Relaxed structures from a DFT study of interstitial H near the interface of HfO2/SiO2 on Si(110)

They can include metastable forms and reference structures, such as a clean host or a free molecule. Learned potentials proposed many of the starting structures, and made any amorphous part.

A periodic cell (H5Hf34O130Si122, charge -1), relaxed in r2SCAN:
291
Lattice="10.8885 0 0 0 11.549 0 -0.6497 0.8591 35.8661" pbc="T T T"
Si 2.397 5.851 0.172
Si 6.753 3.956 0.338
Si 8.016 5.993 0.27
Si 1.176 7.908 0.32
Si 6.707 7.969 0.256
Si 2.539 9.864 0.253
Si 7.904 10.03 0.338
Si 6.494 0.369 0.519
Si 8.096 2.044 0.511
Si 2.584 2.132 0.465
Si 1.103 3.938 0.531
Si 1.222 0.227 0.55
Si 3.921 5.96 2.08
Si 5.3 7.905 2.18
Si 3.882 9.799 2.225
Si 5.35 4.065 2.266
Si 9.331 5.973 2.268
Si 10.719 7.911 2.283
Si 9.321 9.847 2.27
Si 5.18 0.202 2.4
Si 10.758 0.167 2.439
Si 9.426 2.094 2.413
Si 3.928 2.176 2.373
Si 10.69 4.049 2.44
Si 2.584 5.981 4.116
Si 6.653 4.069 4.225
Si 8.003 5.991 4.208
Si 1.185 7.889 4.211
Si 6.609 7.888 4.161
Si 2.564 9.794 4.204
Si 7.987 9.802 4.216
Si 1.237 0.182 4.295
Si 6.633 0.182 4.251
Si 7.98 2.116 4.261
Si 2.541 2.151 4.27
Si 1.202 4.082 4.304
Si 5.281 4.06 6.138
Si 3.908 5.975 6.098
Si 9.361 5.985 6.138
Si 5.273 7.888 6.1
Si 3.924 9.809 6.143
Si 9.356 9.81 6.148
Si 5.273 0.196 6.163
Si 10.725 0.189 6.161
Si 3.924 2.135 6.171
Si 9.365 2.123 6.18
Si 10.72 4.063 6.222
Si 10.739 7.892 6.156
Si 7.993 5.985 8.044
Si 6.608 7.883 8.03
Si 1.213 11.74 8.047
Si 6.631 0.202 8.084
Si 2.565 2.121 8.094
Si 7.993 2.134 8.107
Si 1.212 4.046 8.144
Si 6.637 4.059 8.066
Si 2.578 5.962 8.079
Si 1.231 7.902 8.068
Si 2.576 9.825 8.089
Si 7.97 9.803 8.07
Si 9.422 5.998 9.912
Si 5.241 7.896 9.949
Si 10.643 11.73 9.85
Si 3.882 2.125 10.047
Si 9.384 2.128 10.023
Si 5.306 4.016 10.008
Si 3.928 5.93 10.039
Si -0.133 7.923 9.982
Si 9.334 9.811 9.989
Si 5.266 11.754 10.003
Si -0.162 4.069 10.077
Si 3.895 9.838 10.062
H 2.428 11.74 10.226
Si 1.342 11.735 11.514
Si 6.857 4.025 11.81
Si 8.094 5.998 11.805
Si 6.71 7.876 11.768
Si 2.381 2.236 11.891
Si 1.241 7.851 11.904
Si 6.678 11.774 11.873
Si 8.114 2.066 12.002
Si 2.55 5.938 11.999
Si 2.541 9.785 12.027
Si 8.034 9.82 11.963
Si 1.016 4.097 12.15
Si 5.148 0.439 13.623
Si 3.845 2.36 13.63
Si 5.395 4.105 13.555
Si -0.066 11.729 13.555
Si 5.412 7.995 13.677
Si 4.08 6.007 13.81
Si 9.27 5.997 13.822
Si -0.092 7.79 13.798
Si 9.519 9.733 13.846
Si 4.124 9.902 13.771
Si 9.259 1.86 14.113
Si 10.43 3.988 14.155
O 1.273 11.86 14.601
H 5.861 0.716 14.875
H 8.26 6.208 14.9
O 6.407 8.304 14.955
O 3.316 2.788 15.178
O 5.663 3.982 15.234
O 0.834 7.803 15.204
O 3.519 5.492 15.317
O 8.788 9.359 15.307
O 8.251 1.477 15.411
O 3.913 9.666 15.408
O 0.264 4.233 15.664
Si 4.133 4.053 15.861
Si 7.301 9.225 15.924
O 6.843 10.776 16.123
Si 1.263 11.558 16.171
O 0.434 10.179 16.364
Si 7.613 0.58 16.614
Si 0.915 8.649 16.565
Si 3.444 9.926 16.903
O 2.703 11.37 16.886
O 0.523 1.175 16.964
Si -0.112 4.502 17.195
O 2.401 8.71 17.218
O 9.426 5.396 17.369
O 7.2 8.491 17.355
O 6.529 1.409 17.528
O 4.077 3.953 17.46
O 8.781 11.651 17.649
O -0.069 8.059 17.684
O 10.432 3.172 18.049
O 1.082 5.252 18.008
O 4.518 9.951 18.122
Si 0.491 1.918 18.37
Si 8.651 5.759 18.715
O 7.058 5.878 18.65
O 1.944 2.31 19.003
Si 6.51 1.8 19.105
O 8.982 7.334 19.179
Hf 6.853 7.939 19.17
Si 10.479 8.016 19.236
O 7.308 3.163 19.349
Hf 3.644 3.721 19.347
Hf 9.121 11.141 19.493
O -0.093 0.997 19.615
Si 1.259 5.56 19.61
O 4.771 7.911 19.666
Si 4.218 9.487 19.662
O 5.001 2.06 19.754
O 2.845 5.597 19.863
O 7.705 9.625 19.892
O 7.253 0.614 19.98
O 0.59 6.999 19.99
O 10.372 9.45 19.985
O 9.001 4.988 20.1
O 2.718 9.796 20.133
O 0.588 4.383 20.49
O 5.02 4.772 20.513
Hf 6.999 4.552 20.727
O 5.212 10.123 20.769
O 6.694 6.718 21.019
Hf 1.61 1.468 21.059
O 2.988 2.961 21.146
Hf 4.482 6.636 21.405
O 9.034 11.301 21.54
Hf 6.908 10.763 21.603
O 3.175 12.032 21.78
Hf 10.098 4.666 21.927
Hf 4.589 2.107 21.969
O 3.084 7.965 22.024
O 0.721 11.204 21.991
O 6.391 3.059 22.063
O 9.542 7.443 22.094
Hf 2.483 10 22.137
Hf 9.988 9.433 22.23
O 8.073 5.024 22.539
O 7.796 9.213 22.607
O 5.655 12.014 22.628
O 9.445 2.875 22.681
O 1.012 2.164 22.822
O 3.397 5.577 22.801
Hf 7.728 7.126 22.811
O 0.941 8.784 22.947
O 0.516 5.553 23.005
O 5.6 7.406 23.105
Hf 10.137 0.88 23.221
Hf 1.782 6.985 23.455
O 3.755 2.889 23.726
Hf 7.581 2.915 23.746
O 3.779 10.027 23.758
O 8.232 0.979 23.894
O 9.795 10.495 23.895
O 5.976 4.688 24.446
Hf 4.01 4.827 24.53
Hf 4.871 8.498 24.616
O 6.281 10.133 24.625
Hf 4.965 11.685 24.572
Hf 1.901 2.295 24.736
O 6.048 1.881 24.795
O 8.331 6.734 24.756
O 3.324 7.132 24.842
O 0.182 1.151 25.008
O 3.122 0.771 25.256
O 2.072 4.277 25.267
O 0.679 6.815 25.367
Hf 8.273 10.548 25.396
O 7.957 3.525 25.647
Hf 7.146 5.453 26.012
O 5.861 7.09 26
O 9.708 9.224 26.003
Hf 9.79 7.345 26.123
O 8.866 12.035 26.484
O 3.886 5.415 26.646
O 4.503 9.242 26.601
O 5.262 11.812 26.636
Hf 6.444 2.349 26.737
Hf 1.744 5.677 26.8
O 1.592 2.052 26.884
Hf -0.113 12.071 27.045
O 7.364 9.835 27.062
O 4.395 2.57 27.178
O 8.571 6.144 27.334
Hf 3.249 0.799 27.409
O 6.227 4.28 27.403
O 1.733 10.841 27.375
Hf 4.453 7.343 27.457
O 0.135 4.671 27.564
O 2.439 7.548 27.608
Hf 5.726 10.208 27.919
O -0.135 7.42 27.991
Hf 1.112 9.044 28.263
Hf 4.391 4.181 28.417
O 6.8 1.653 28.523
O -0.44 1.758 28.483
O 2.451 4.558 28.474
O -0.515 10.453 28.462
Hf 1.03 3.045 28.701
O 5.354 8.502 28.937
Hf 9.765 5.676 28.979
O 4.894 6.06 29.025
O 4.29 11.441 29.015
O 2.626 1.835 29.262
O 8.016 11.293 29.64
O 8.246 4.625 29.728
Si 9.482 10.632 29.815
Si 7.297 1.161 29.966
O 0.185 4.341 30.129
O 1.722 8.973 30.074
O 4.68 3.293 30.305
O 9.17 9.159 30.3
Hf 4.096 1.141 30.595
O 8.335 2.191 30.624
O 9.741 6.741 30.649
Hf 5.348 7.212 30.636
O 6.022 0.912 30.921
O -0.501 11.467 30.855
O 7.215 7.517 31.048
Si 8.164 3.741 31.072
Si 8.774 7.897 31.203
O 3.981 8.398 31.363
Si 2.385 8.477 31.487
O 0.412 2.299 31.615
Si 0.046 3.887 31.7
Si 5.18 4.038 31.712
O 4.813 5.586 31.706
O 6.779 3.897 31.88
O 1.795 7.021 31.88
Si -0.243 0.883 32.111
O 9.384 4.077 32.109
O 3.275 11.756 32.108
O 1.103 4.644 32.655
O 8.997 8.353 32.739
O 1.982 9.488 32.669
O 4.411 3.082 32.8
O 9.264 1.105 32.914
Si 2.264 11.011 33.133
O 0.841 11.763 33.086
Si 1.283 6.189 33.162
O -0.19 6.623 33.628
Si 9.58 7.685 34.072
Si 4.347 3.046 34.437
Si 8.961 1.153 34.496
O 2.266 6.411 34.451
O 2.739 10.943 34.69
O 8.135 2.491 34.907
O 2.803 3.06 34.912
O 5.113 4.4 34.924
O 8.417 6.89 34.862
H 5.157 8.801 34.927
O 8.191 11.327 34.899
O 5.031 1.678 34.988
O -0.624 8.834 34.982
O -0.496 1.274 35.197
H -0.487 4.624 35.253

A periodic cell (H5Hf34O130Si122, charge -1), relaxed in r2SCAN:
291
Lattice="10.8885 0 0 0 11.549 0 -0.6497 0.8591 35.8661" pbc="T T T"
Si 2.401 5.855 0.169
Si 6.757 3.956 0.329
Si 8.019 5.997 0.266
Si 1.18 7.912 0.313
Si 6.708 7.972 0.258
Si 2.548 9.864 0.256
Si 7.906 10.031 0.334
Si 1.226 0.225 0.547
Si 6.497 0.369 0.519
Si 8.099 2.044 0.507
Si 2.584 2.132 0.458
Si 1.107 3.941 0.526
Si 3.927 5.964 2.073
Si 5.303 7.911 2.183
Si 3.877 9.798 2.237
Si 5.348 4.064 2.253
Si 9.333 5.977 2.263
Si 10.723 7.914 2.271
Si 9.325 9.848 2.265
Si 5.181 0.199 2.398
Si 10.765 0.165 2.437
Si 9.433 2.094 2.408
Si 3.929 2.174 2.364
Si 10.692 4.052 2.434
Si 2.59 5.986 4.106
Si 7.976 2.112 4.246
Si 6.658 4.066 4.204
Si 7.993 5.992 4.196
Si 1.196 7.899 4.191
Si 6.602 7.893 4.172
Si 2.592 9.79 4.242
Si 7.988 9.804 4.21
Si 1.252 0.173 4.289
Si 6.628 0.18 4.253
Si 2.541 2.152 4.261
Si 1.209 4.086 4.294
Si 10.717 0.201 6.137
Si 3.944 2.129 6.146
Si 5.29 4.06 6.117
Si 3.931 5.982 6.078
Si 9.347 5.977 6.123
Si 5.247 7.93 6.1
Si 10.731 7.872 6.116
Si 9.363 9.805 6.14
Si 5.25 0.162 6.153
Si 9.363 2.132 6.163
Si 10.724 4.066 6.21
Si 3.842 9.813 6.262
Si 1.199 0.253 8.009
Si 6.64 4.053 8.049
Si 2.588 5.941 8.042
Si 7.991 5.984 8.043
Si 1.203 7.827 8.019
Si 6.61 7.888 8.013
Si 6.635 0.208 8.051
Si 2.579 2.143 8.057
Si 8.002 2.133 8.099
Si 1.213 4.047 8.136
Si 7.972 9.809 8.061
Si 2.37 9.816 8.358
H 1.371 9.786 9.69
Si 9.414 6.016 9.915
Si -0.12 7.934 9.948
Si 10.696 11.749 9.861
Si 3.899 2.137 10.016
Si 9.402 2.136 10.019
Si 5.31 4.032 9.999
Si 3.921 5.941 10.021
Si 5.275 7.886 9.953
Si 9.363 9.825 9.962
Si 5.302 11.765 9.986
Si -0.17 4.085 10.064
Si 3.975 9.836 10.081
Si 1.135 11.735 11.736
Si 2.369 2.174 11.85
Si 6.847 4.027 11.817
Si 8.096 5.99 11.811
Si 6.716 7.872 11.789
Si 1.258 7.884 11.864
Si 8.042 9.826 11.932
Si 6.689 11.786 11.87
Si 8.117 2.078 11.992
Si 2.549 5.952 11.982
Si 2.541 9.855 11.987
Si 1.037 4.08 12.116
Si 5.365 4.102 13.538
Si 5.164 0.446 13.621
Si 3.827 2.342 13.602
Si 5.386 8.011 13.681
Si -0.114 11.717 13.692
Si 4.066 6.012 13.802
Si 9.3 6.003 13.811
Si -0.053 7.79 13.777
Si 9.504 9.692 13.83
Si 4.101 9.933 13.763
Si 9.243 1.907 14.113
Si 10.465 3.999 14.152
O 1.248 11.846 14.682
H 5.868 0.743 14.874
H 8.317 6.222 14.912
O 6.367 8.32 14.972
O 3.275 2.779 15.141
O 5.624 3.957 15.217
O 0.855 7.822 15.195
O 3.492 5.483 15.3
O 8.769 9.345 15.286
O 8.261 1.485 15.412
O 3.893 9.725 15.407
O 0.278 4.234 15.67
Si 4.093 4.036 15.841
Si 7.287 9.23 15.924
O 6.849 10.787 16.116
Si 1.252 11.54 16.252
O 0.424 10.161 16.43
Si 7.617 0.587 16.617
Si 0.932 8.63 16.579
Si 3.453 9.928 16.917
O 0.497 1.164 17.012
O 2.691 11.363 16.961
Si -0.111 4.51 17.198
O 2.425 8.694 17.215
O 4.036 3.931 17.44
O 9.425 5.402 17.363
O 7.207 8.501 17.357
O 6.533 1.416 17.528
O -0.039 8.01 17.691
O 8.782 11.654 17.651
O 1.081 5.255 18.016
O 10.421 3.184 18.054
O 4.538 9.943 18.125
Si 0.474 1.935 18.402
O 7.061 5.883 18.646
Si 8.653 5.762 18.711
O 1.935 2.317 19.015
Si 6.515 1.802 19.107
O 8.987 7.337 19.176
Hf 6.857 7.941 19.172
Si 10.488 8.007 19.241
O 7.315 3.164 19.349
Hf 3.648 3.72 19.345
Hf 9.121 11.139 19.497
O -0.11 1.019 19.647
Si 1.26 5.554 19.619
O 4.776 7.908 19.668
Si 4.227 9.485 19.667
O 5.004 2.062 19.751
O 2.847 5.592 19.865
O 7.711 9.625 19.897
O 7.255 0.613 19.98
O 0.59 6.991 20.011
O 10.382 9.449 19.974
O 9.005 4.992 20.096
O 2.727 9.799 20.131
O 0.59 4.373 20.494
O 5.027 4.777 20.501
Hf 7.003 4.555 20.726
O 5.22 10.118 20.776
O 6.702 6.72 21.017
Hf 1.614 1.474 21.07
O 2.996 2.965 21.145
Hf 4.487 6.636 21.408
O 9.037 11.297 21.541
Hf 6.913 10.765 21.613
O 3.179 12.035 21.785
Hf 10.1 4.667 21.929
Hf 4.593 2.111 21.976
O 3.089 7.966 22.022
O 0.726 11.206 21.994
O 6.393 3.064 22.062
O 9.546 7.446 22.094
Hf 2.489 10.002 22.138
Hf 9.994 9.435 22.232
O 8.076 5.026 22.537
O 7.801 9.215 22.613
O 5.659 12.016 22.63
O 9.449 2.877 22.685
O 1.017 2.169 22.829
O 3.402 5.577 22.801
Hf 7.732 7.128 22.812
O 0.947 8.786 22.947
O 0.52 5.554 23.005
O 5.605 7.407 23.105
Hf 10.141 0.882 23.225
Hf 1.786 6.985 23.454
O 3.759 2.89 23.728
Hf 7.583 2.916 23.747
O 3.783 10.027 23.759
O 8.234 0.979 23.889
O 9.801 10.496 23.896
O 5.98 4.688 24.446
Hf 4.013 4.831 24.534
Hf 4.877 8.498 24.618
O 6.285 10.134 24.623
Hf 4.968 11.686 24.576
Hf 1.906 2.297 24.743
O 6.052 1.882 24.794
O 8.335 6.733 24.754
O 3.33 7.133 24.838
O 0.185 1.153 25.01
O 3.126 0.771 25.259
O 2.076 4.28 25.27
O 0.685 6.815 25.365
Hf 8.277 10.546 25.398
O 7.961 3.526 25.647
Hf 7.15 5.454 26.013
O 5.865 7.09 25.999
O 9.71 9.222 26.002
Hf 9.796 7.343 26.122
O 8.871 12.035 26.482
O 3.889 5.419 26.647
O 4.509 9.245 26.601
O 5.268 11.814 26.637
Hf 6.446 2.35 26.738
Hf 1.746 5.679 26.804
O 1.596 2.053 26.887
Hf -0.109 12.073 27.047
O 7.368 9.835 27.062
O 4.397 2.573 27.176
O 8.575 6.144 27.332
Hf 3.253 0.8 27.414
O 6.229 4.282 27.403
O 1.737 10.843 27.376
Hf 4.457 7.345 27.459
O 0.139 4.669 27.564
O 2.444 7.551 27.607
Hf 5.731 10.209 27.923
O -0.127 7.417 27.986
Hf 1.115 9.045 28.263
Hf 4.394 4.182 28.418
O 6.803 1.657 28.523
O -0.437 1.759 28.483
O 2.454 4.558 28.475
O -0.513 10.454 28.46
Hf 1.033 3.045 28.706
O 5.359 8.503 28.937
Hf 9.767 5.675 28.98
O 4.896 6.061 29.025
O 4.296 11.443 29.017
O 2.63 1.835 29.263
O 8.017 11.295 29.634
O 8.249 4.624 29.727
Si 9.483 10.631 29.812
Si 7.3 1.163 29.966
O 0.188 4.344 30.128
O 1.725 8.974 30.073
O 4.686 3.295 30.303
O 9.166 9.157 30.289
Hf 4.101 1.144 30.6
O 8.34 2.192 30.623
O 9.743 6.743 30.645
Hf 5.349 7.21 30.639
O 6.027 0.912 30.921
O -0.501 11.465 30.853
O 7.217 7.514 31.046
Si 8.168 3.742 31.072
Si 8.776 7.898 31.2
O 3.983 8.4 31.361
Si 2.387 8.478 31.487
O 0.414 2.299 31.605
Si 0.05 3.887 31.699
Si 5.184 4.037 31.713
O 4.815 5.584 31.706
O 6.783 3.897 31.879
O 1.797 7.02 31.874
Si -0.24 0.883 32.108
O 9.388 4.079 32.108
O 3.28 11.753 32.107
O 1.108 4.644 32.652
O 9.001 8.358 32.732
O 1.984 9.489 32.667
O 4.414 3.075 32.793
O 9.268 1.107 32.91
Si 2.268 11.011 33.135
O 0.847 11.767 33.079
Si 1.285 6.19 33.159
O -0.191 6.623 33.618
Si 9.585 7.69 34.066
Si 4.351 3.043 34.434
O 2.268 6.416 34.445
Si 8.963 1.151 34.494
O 2.743 10.944 34.689
O 8.138 2.49 34.902
O 2.806 3.06 34.904
O 5.121 4.398 34.912
O 8.421 6.899 34.857
H 5.156 8.804 34.931
O 8.19 11.326 34.891
O 5.035 1.677 34.985
O -0.611 8.84 34.966
O -0.494 1.267 35.194
H -0.484 4.63 35.248

A periodic cell (H5Hf34O130Si122, charge -1), relaxed in r2SCAN:
291
Lattice="10.8885 0 0 0 11.549 0 -0.6497 0.8591 35.8661" pbc="T T T"
Si 2.401 5.847 0.166
Si 2.544 9.859 0.243
Si 6.755 3.951 0.33
Si 8.019 5.989 0.262
Si 1.179 7.903 0.313
Si 6.711 7.965 0.252
Si 7.908 10.025 0.333
Si 1.225 0.22 0.548
Si 6.499 0.364 0.514
Si 8.1 2.041 0.506
Si 2.586 2.125 0.459
Si 1.108 3.932 0.523
Si 3.926 5.956 2.072
Si 5.305 7.9 2.176
Si 3.886 9.794 2.207
Si 5.351 4.06 2.257
Si 9.336 5.967 2.259
Si 10.723 7.905 2.276
Si 9.327 9.842 2.264
Si 5.183 0.198 2.393
Si 10.762 0.163 2.438
Si 9.431 2.091 2.407
Si 3.93 2.17 2.366
Si 10.696 4.044 2.433
Si 2.594 5.978 4.109
Si 6.637 0.176 4.242
Si 7.98 2.113 4.25
Si 6.654 4.063 4.215
Si 8.007 5.981 4.197
Si 1.19 7.882 4.203
Si 6.618 7.88 4.156
Si 2.568 9.789 4.18
Si 7.992 9.796 4.209
Si 1.241 0.179 4.297
Si 2.545 2.148 4.263
Si 1.209 4.082 4.296
Si 5.289 4.054 6.134
Si 3.918 5.971 6.093
Si 9.349 5.979 6.135
Si 5.292 7.879 6.099
Si 10.733 7.878 6.141
Si 3.939 9.791 6.1
Si 9.361 9.802 6.141
Si 5.28 0.186 6.155
Si 10.715 0.194 6.159
Si 3.934 2.128 6.159
Si 9.37 2.133 6.164
Si 10.728 4.066 6.213
Si 7.979 5.998 8.046
Si 1.226 7.875 8.045
Si 2.561 9.79 8.001
Si 1.229 11.723 8.025
Si 6.665 0.204 8.062
Si 2.58 2.108 8.082
Si 8.011 2.139 8.096
Si 1.223 4.036 8.136
Si 6.64 4.058 8.068
Si 2.589 5.951 8.074
Si 6.579 7.895 8.066
Si 7.978 9.792 8.062
Si 9.416 5.995 9.909
Si 10.704 11.713 9.869
Si 5.337 0.248 9.989
Si 3.913 2.137 10.027
Si 9.414 2.114 10.013
Si 5.296 4.052 10.008
Si 3.946 5.983 10.03
Si -0.128 7.914 9.972
Si 5.151 8.027 9.951
Si 9.352 9.809 9.98
Si 3.714 10.108 10.038
H 2.747 11.464 10.022
Si -0.157 4.068 10.066
Si 6.672 7.889 11.734
Si 1.145 11.716 11.746
Si 6.857 4.032 11.803
Si 8.077 6.017 11.799
Si 2.375 2.16 11.852
Si 1.239 7.842 11.902
Si 6.706 11.781 11.879
Si 8.13 2.078 11.993
Si 2.558 5.93 11.98
Si 8.034 9.81 11.95
Si 1.039 4.064 12.125
Si 2.488 9.811 12.064
Si 5.38 4.093 13.536
Si 5.154 0.433 13.608
Si 3.833 2.341 13.602
Si 5.396 7.999 13.662
Si -0.133 11.72 13.689
Si 4.076 6.002 13.798
Si 9.265 5.994 13.813
Si -0.084 7.772 13.801
Si 9.498 9.691 13.848
Si 4.105 9.909 13.77
Si 9.235 1.905 14.126
Si 10.45 3.998 14.151
O 1.233 11.857 14.679
H 5.844 0.709 14.874
H 8.269 6.187 14.907
O 6.383 8.314 14.948
O 3.29 2.775 15.145
O 5.639 3.953 15.216
O 0.839 7.795 15.209
O 3.508 5.478 15.301
O 8.771 9.343 15.309
O 8.237 1.491 15.417
O 3.933 9.716 15.419
O 0.271 4.244 15.665
Si 4.109 4.033 15.842
Si 7.28 9.224 15.922
O 6.842 10.781 16.119
Si 1.246 11.536 16.244
O 0.426 10.152 16.418
Si 7.602 0.585 16.619
Si 0.931 8.623 16.58
Si 3.456 9.926 16.916
O 2.69 11.358 16.945
O 0.49 1.148 17.02
Si -0.116 4.511 17.195
O 2.428 8.69 17.206
O 4.047 3.93 17.443
O 9.421 5.403 17.364
O 7.18 8.491 17.353
O 6.515 1.408 17.532
O -0.035 8.013 17.702
O 8.77 11.656 17.654
O 10.417 3.182 18.046
O 1.075 5.254 18.018
O 4.53 9.948 18.136
Si 0.466 1.933 18.402
O 7.054 5.879 18.649
Si 8.647 5.763 18.711
O 1.929 2.315 19.015
Si 6.504 1.799 19.109
O 8.978 7.339 19.174
Hf 6.846 7.939 19.171
Si 10.481 8.006 19.248
O 7.306 3.159 19.35
Hf 3.64 3.719 19.342
Hf 9.111 11.14 19.498
Si 1.251 5.551 19.621
O -0.121 1.023 19.652
O 4.765 7.906 19.669
Si 4.216 9.483 19.672
O 4.994 2.061 19.754
O 2.838 5.591 19.868
O 7.698 9.624 19.894
O 7.244 0.611 19.984
O 0.577 6.985 20.018
O 10.371 9.448 19.981
O 8.999 4.991 20.096
O 2.714 9.796 20.134
O 0.582 4.367 20.494
O 5.019 4.775 20.501
Hf 6.996 4.554 20.723
O 5.205 10.112 20.787
O 6.692 6.718 21.018
Hf 1.605 1.477 21.07
O 2.988 2.966 21.146
Hf 4.478 6.634 21.408
O 9.027 11.296 21.543
Hf 6.902 10.761 21.612
O 3.17 12.036 21.785
Hf 10.093 4.665 21.928
Hf 4.584 2.11 21.974
O 3.082 7.965 22.024
O 0.718 11.207 21.996
O 6.385 3.063 22.062
O 9.538 7.445 22.095
Hf 2.48 10.002 22.139
Hf 9.985 9.433 22.233
O 8.069 5.024 22.537
O 7.793 9.213 22.613
O 5.651 12.016 22.63
O 9.44 2.875 22.683
O 1.008 2.171 22.83
O 3.393 5.575 22.801
Hf 7.724 7.125 22.811
O 0.938 8.785 22.948
O 0.512 5.553 23.004
O 5.596 7.405 23.106
Hf 10.133 0.881 23.225
Hf 1.778 6.984 23.454
O 3.75 2.89 23.729
Hf 7.575 2.915 23.746
O 3.774 10.027 23.761
O 8.227 0.978 23.893
O 9.793 10.495 23.898
O 5.972 4.688 24.445
Hf 4.006 4.83 24.533
Hf 4.868 8.497 24.617
O 6.277 10.133 24.623
Hf 4.961 11.685 24.574
Hf 1.898 2.297 24.742
O 6.044 1.882 24.794
O 8.328 6.731 24.754
O 3.321 7.131 24.839
O 0.178 1.151 25.01
O 3.119 0.77 25.258
O 2.068 4.279 25.27
O 0.677 6.814 25.364
Hf 8.269 10.547 25.397
O 7.954 3.525 25.646
Hf 7.143 5.453 26.012
O 5.858 7.089 25.999
O 9.704 9.221 26.001
Hf 9.788 7.342 26.121
O 8.863 12.033 26.484
O 3.882 5.417 26.647
O 4.502 9.243 26.602
O 5.262 11.813 26.636
Hf 6.44 2.349 26.737
Hf 1.739 5.679 26.803
O 1.589 2.051 26.886
Hf -0.116 12.071 27.046
O 7.362 9.831 27.061
O 4.391 2.571 27.175
O 8.568 6.144 27.333
Hf 3.248 0.798 27.411
O 6.222 4.281 27.402
O 1.73 10.841 27.375
Hf 4.452 7.343 27.459
O 0.132 4.667 27.562
O 2.439 7.55 27.606
Hf 5.725 10.207 27.921
O -0.133 7.414 27.985
Hf 1.109 9.043 28.259
Hf 4.387 4.18 28.416
O 6.795 1.66 28.523
O -0.442 1.756 28.483
O 2.447 4.558 28.475
O 10.369 10.449 28.458
Hf 1.027 3.043 28.703
O 5.356 8.5 28.938
Hf 9.762 5.673 28.978
O 4.89 6.059 29.026
O 4.29 11.441 29.015
O 2.626 1.835 29.261
O 8.01 11.294 29.63
O 8.244 4.622 29.727
Si 9.474 10.628 29.809
Si 7.294 1.162 29.964
O 0.183 4.342 30.127
O 1.718 8.97 30.07
O 4.68 3.293 30.302
O 9.154 9.155 30.288
Hf 4.096 1.142 30.595
O 8.335 2.189 30.623
O 9.739 6.742 30.643
Hf 5.345 7.208 30.638
O 6.022 0.91 30.921
O -0.509 11.46 30.851
Si 8.163 3.739 31.071
O 7.212 7.509 31.053
Si 8.771 7.895 31.2
O 3.977 8.397 31.359
Si 2.382 8.473 31.483
O 0.409 2.296 31.602
Si 0.045 3.884 31.697
Si 5.179 4.035 31.711
O 4.81 5.582 31.707
O 6.778 3.896 31.879
O 1.794 7.014 31.872
Si -0.246 0.88 32.103
O 9.384 4.075 32.107
O 3.274 11.749 32.099
O 1.104 4.638 32.651
O 9.002 8.356 32.732
O 1.976 9.484 32.663
O 4.411 3.073 32.793
O 9.265 1.106 32.91
Si 2.261 11.007 33.125
O 0.84 11.763 33.075
Si 1.284 6.184 33.157
O -0.19 6.619 33.62
Si 9.582 7.683 34.065
Si 4.351 3.038 34.432
O 2.268 6.408 34.443
Si 8.963 1.148 34.493
O 2.74 10.94 34.679
O 8.139 2.488 34.902
O 2.806 3.05 34.905
O 5.117 4.393 34.916
O 8.417 6.887 34.85
H 5.161 8.799 34.923
O 8.191 11.323 34.891
O 5.037 1.671 34.981
O -0.621 8.83 34.976
O -0.495 1.264 35.195
H -0.482 4.62 35.245
